Calculated properties

- Pb4SnS5 [C2/m], (010) face, 4.1 Å thick film: N12-SX ionization energy 5.03 eV
- In4AlP4Sb [Cm], (11-20) face, 4.2 Å thick film: r²SCAN ionization energy 5.61 eV
- LiSrP [P-6m2], (11-20) face, 6.4 Å thick film: PBEsol ionization energy 3.23 eV
- PbTe2 [Pa-3], (001) surface, 15.3 Å film: HLE16 ionization energy 5.51 eV
- Ba4SbTe2Br [I4/mmm], (100) face, 6.9 Å thick film: LDA ionization energy 3.64 eV
- B3N2P [I-4m2], (100) surface, 5.5 Å film: TASK ionization energy 4.24 eV
- In2Al3As5 [Cm], (010) face, 6.2 Å thick film: r²SCAN ionization energy 5.45 eV
- RhSbO4 [P21/c], (010) surface, 6.9 Å film: MS-PBEl ionization energy 6.26 eV